optB88-vdW run on hafnium zirconium carbide (Hf5ZrC6) (C2/m, #12), point defect V_Hf^{×} (site 1 of 3), 24-site supercell, all Δμ = 0 relative to the elemental phases (remark: doubtful: it includes the strain energy of another functional's geometry) finished: ΔE_f = 9.4 eV
r2SCAN meta-GGA run on Sc2TiSiO7 (Cm), neutral Cu interstitial, 33-atom cell, from the pure elements (remark: doubtful: it includes the strain energy of another functional's geometry) finished: ΔE_f = 3.4 eV
DFT-LDA run on Bi3Sb3Se4Te5, point defect V_Se^{×} (next to 2 Bi and 4 Sb) in a sheet, 30-site supercell, all Δμ = 0 relative to the elemental phases finished: ΔE_f = 2.0 eV
r2SCAN meta-GGA run on diamond cubic Si (Fd-3m), neutral H interstitial, 32-atom cell, from the pure elements (remark: doubtful: it includes the strain energy of another functional's geometry) finished: ΔE_f = 1.6 eV